DFT results

At the r2SCAN level, Sc3MnPb2 (space group P-3m1) shows a volume of 22.4 Å³/atom.

According to PET-OMat-S (machine-learned potential), LaTi5Al4 (space group P4/mmm) has a volume of 18.1 Å³/atom.